Computed values

Calculations on the (110) surface of PbGe (F-43m) (4.6 Å film) with PBEsol (remark: doubtful: it includes the strain energy of another functional's geometry) yield a γ_surf of 0.5 J m⁻². With PET-OMAD-S (machine-learned potential), we obtain for the chalcopyrite LiInTe₂ (110) surface (thickness t = 4.6 Å) a γ_surf of 0.2 J m⁻². With PBEsol, we obtain for the point defect Zn_Pt in orthorhombic Co₂PtNi (Pmmm) (x_Zn = 25%) an average DOS within approximately ±0.4 eV of the Fermi level of 1.172 states/eV per atom, a spin polarisation near the Fermi level of -65.69 %, a total spin magnetic moment of the cell of 16.96 μ_B and a largest single-site spin moment (m_max) of 1.704 μ_B. Calculations on the (10-10) surface of Ti2NbAl3 (P-3m1) (7.8 Å film) with PBE yield an average DOS within approximately ±0.2 eV of the Fermi level of 0.875 states/eV per atom. With PET-OMAD-S+D3(BJ) (machine-learned potential), we obtain for a two-dimensional (2D) nanosheet of monoclinic Hf₃SSe₅ (Cm) (2 monolayers) a cleavage energy of 0.7 J m⁻². Calculations on a two-dimensional (2D) nanosheet of trigonal GaCCl (P3̄m1) (2 monolayers) with rev-vdW-DF2 yield an average DOS within approximately ±0.2 eV of the Fermi level of 0.123 states/eV per atom. With PBEsol, we obtain for trigonal AlIn₂F₉ (P3̄m1) a theoretical density of 3.796 g/cm^3, a mean nearest-neighbour (NN) spacing of 1.917 Å, a cell length a of 5.588 Å, a cell length c of 6.918 Å, a mean Al–neighbor distance (6 nearest neighbors) of 1.815 Å and a mean In–neighbor distance (6 nearest neighbors) of 2.069 Å. Calculations on monoclinic Sb₂SeTe₂ (Cm) with rev-vdW-DF2 yield a cell length a of 20.03 Å, a lattice parameter b of 4.231 Å, a cell length c of 7.323 Å and a β (conventional cell) of 97.29 degrees. Calculations on cubic Li₈S₃O (Pm3̄m) with r2SCAN yield a calculated widest DOS gap near the Fermi level E_F of 3.550 eV and a calculated energy gap between occupied and unoccupied states of 3.550 eV. Calculations on the rhombohedral MgCd₃Te₄ (112̄0) surface (R3m) (thickness t = 4.6 Å) with LDA yield a conduction band minimum below the vacuum level of 3.3 eV. Calculations on the (11-20) surface of WC-type NbN (P-6m2) (7.4 Å film) with rVV10 (remark: doubtful: it includes the strain energy of another functional's geometry) yield a γ_surf of 3.2 J m⁻². With PBEsol, we obtain for the (110) surface of FeCoB (Fmmm) (3.5 Å film) a workfunction of 4.5 eV.